First-principles data

## V3C (Immm)
r2SCAN meta-GGA results
density: 6.00 g/cm³
cohesive energy: 5.63 eV/atom
states at Fermi level: 0.885 per eV per atom

## β-arsenic telluride
r2SCAN+D4 results
density: 6.20 g/cm³
energy above competing phases: 19 meV/atom
expt.: As2Te3 (monoclinic, C2/m): density 6.25 g/cm³